{"compound": "Cu7Zn intermetallic", "space_group": "Fm-3m, cubic", "system": "neutral missing Cu atom (VCu) (next to 12 Cu), 32-atom cell", "method": "vdW-DF", "density of states within about 0.4 eV of the Fermi energy [states/eV per atom]": 0.291}